Calculated properties

Pt4AuSn (space group P21/m), (001) surface, 13.8 Å film
functional: r²SCAN
near-Fermi-level density of states (DOS, window half-width ≈ 0.2 eV): 0.693 states/eV per atom

CaYCu2Ga4 (110) surface (space group Amm2), 3.6 Å thin film
functional: r²SCAN
near-Fermi-level density of states (DOS, window half-width ≈ 0.2 eV): 0.507 states/eV per atom

LuFeNO (space group P4/mmm), (110) surface, 9.2 Å film
functional: r²SCAN
near-Fermi-level density of states (DOS, window half-width ≈ 0.2 eV): 0.374 states/eV per atom
degree of spin polarisation around EF: -99.99 %
largest atomic spin magnetic moment: 3.576 μB

Ni5Ga2Si (space group I4/mmm)
functional: GGA-PBEsol
near-Fermi-level density of states (DOS, window half-width ≈ 0.2 eV): 0.470 states/eV per atom
Voigt–Reuss–Hill shear modulus: 74.47 GPa
Young's modulus E in the Hill approximation: 199.0 GPa
C11: 280.3 GPa
C12: 138.1 GPa
C13: 183.4 GPa

Ti2CuAl3 (10-10) surface (space group P6_3/mmc), 4.4 Å thin film
functional: HSE
near-Fermi-level density of states (DOS, window half-width ≈ 0.2 eV): 0.499 states/eV per atom
degree of spin polarisation around EF: -9.29 %
largest atomic spin magnetic moment: 0.982 μB

V2Rh3 (010) surface (space group Immm), 7.1 Å thin film
functional: r²SCAN
near-Fermi-level density of states (DOS, window half-width ≈ 0.2 eV): 1.074 states/eV per atom

CaCu8As4 (101) surface (space group I4/m), 7.1 Å thin film
functional: optPBE-vdW
near-Fermi-level density of states (DOS, window half-width ≈ 0.2 eV): 0.446 states/eV per atom

Co2GaAl, thin film exposing the (110) face, around 8 angstroms thick, outermost aluminum swapped out for hafnium
functional: GGA-PBEsol
near-Fermi-level density of states (DOS, window half-width ≈ 0.2 eV): 0.576 states/eV per atom

Au4Al (010) surface (space group Cmmm), 9.7 Å thin film
functional: r²SCAN
near-Fermi-level density of states (DOS, window half-width ≈ 0.2 eV): 0.306 states/eV per atom

Hf2VZn (110) surface (space group P4/mmm), 20.8 Å thin film
functional: GGA-PBEsol
remark: doubtful
near-Fermi-level density of states (DOS, window half-width ≈ 0.2 eV): 1.206 states/eV per atom
degree of spin polarisation around EF: 7.46 %
largest atomic spin magnetic moment: 1.314 μB

PdAg2 (space group Pnma), (001) surface, 9.1 Å film
functional: GGA-PBEsol
near-Fermi-level density of states (DOS, window half-width ≈ 0.2 eV): 0.350 states/eV per atom

SrPt2Ge (10-10) surface (space group P6_3/mmc), 11.3 Å thin film
functional: HSE
near-Fermi-level density of states (DOS, window half-width ≈ 0.2 eV): 0.309 states/eV per atom

Ni2AuIn (space group P6mm), (10-10) surface, 14.6 Å film
functional: HSE
near-Fermi-level density of states (DOS, window half-width ≈ 0.2 eV): 0.351 states/eV per atom

HfTi4C2N3 (110) surface (space group I4mm), 4.3 Å thin film
functional: r²SCAN
near-Fermi-level density of states (DOS, window half-width ≈ 0.2 eV): 0.389 states/eV per atom

YPd2Si (space group Pnma), (100) surface, 7.3 Å film
functional: r²SCAN
near-Fermi-level density of states (DOS, window half-width ≈ 0.2 eV): 0.772 states/eV per atom

Rh4PtGa5 (space group P4/mmm)
functional: r²SCAN
near-Fermi-level density of states (DOS, window half-width ≈ 0.2 eV): 0.329 states/eV per atom

TiAg2Al (space group P4/mmm)
functional: r²SCAN
near-Fermi-level density of states (DOS, window half-width ≈ 0.2 eV): 0.479 states/eV per atom
mean Fermi speed: 6.164 10⁵ m/s
degree of spin polarisation around EF: 10.11 %
largest atomic spin magnetic moment: 1.061 μB

Ti3Te, thin film exposing the (111) face, around 7 Å in thickness
functional: HSEsol+SOC
near-Fermi-level density of states (DOS, window half-width ≈ 0.2 eV): 1.087 states/eV per atom

TaMo3C2N2 (space group P-6m2)
functional: optB88-vdW
near-Fermi-level density of states (DOS, window half-width ≈ 0.2 eV): 0.253 states/eV per atom

Lu2CAt2 (space group P-3m1), two-dimensional (2D) nanosheet, 3L
functional: DFT-LDA
near-Fermi-level density of states (DOS, window half-width ≈ 0.2 eV): 0.121 states/eV per atom

Sc3Hf4Zr4 (001) surface (space group Immm), 17.4 Å thin film
functional: HSE03
near-Fermi-level density of states (DOS, window half-width ≈ 0.2 eV): 1.030 states/eV per atom

NbCo2Ga (110) surface (space group Fm-3m), 4.2 Å thin film
functional: r²SCAN
near-Fermi-level density of states (DOS, window half-width ≈ 0.2 eV): 0.760 states/eV per atom
degree of spin polarisation around EF: -13.66 %
largest atomic spin magnetic moment: 1.048 μB

IrZn2Ge (0001) surface (space group P6_3/mmc), 12.3 Å thin film
functional: HSE
near-Fermi-level density of states (DOS, window half-width ≈ 0.2 eV): 0.165 states/eV per atom

SrPdIn (001) surface (space group Pnma), 4.2 Å thin film
functional: r²SCAN
remark: doubtful
near-Fermi-level density of states (DOS, window half-width ≈ 0.2 eV): 0.620 states/eV per atom